PBE run on HfSiO4 (F-43m) (remark: doubtful) finished: orientationally averaged effective hole mass (harmonic average) = 2.019 m₀
PBEsol run on α-quartz-type gallium arsenate, uniaxial strain ∥ [11-20]: -0.8% (remark: doubtful) finished: orientationally averaged effective hole mass (harmonic average) = 3.485 m₀